Computed values

Within DFT (r2SCAN), ScFeRh14 (P4/mmm, #123) is found to have a net moment of 0.00 μB per atom. CaCoSi2 (R-3m, #166) was studied in DFT (r2SCAN), where its net moment equals 0.21 μB per atom. Within DFT (r2SCAN), Co2MnSe4 (Fd-3m, #227) is found to have a net moment of 0.00 μB per atom. Tl3RuBr2F6 (C2/m, #12) was studied in DFT (r2SCAN), where its net moment equals 0.00 μB per atom. Hf6FeSb2 (P-62m, #189) was studied in DFT (r2SCAN), where its net moment equals 0.00 μB per atom. LiSrPuCl6 (P-31c, #163) was studied in r2SCAN+rVV10, where its net moment equals 0.56 μB per atom. Within DFT (r2SCAN), Eu2ZnVO2Se2 (P3m1, #156) is found to have a net moment of 0.00 μB per atom. Ba3IrO6 (P4/mnc, #128) was studied in DFT (r2SCAN), where its net moment equals 0.00 μB per atom. LaMn2C2 (I4/mmm) was studied in DFT (r2SCAN), where its net moment equals 0.64 μB per atom. Within DFT (r2SCAN), Sc2Co3Ni (R-3m, #166) is found to have a net moment of 0.52 μB per atom. RbLi4Cu3F12 (Im-3) was studied in DFT (r2SCAN), where its net moment equals 0.10 μB per atom. Cs2CuZnCl6 (I4/mmm, #139) was studied in r2SCAN+U+rVV10, where its net moment equals 0.00 μB per atom.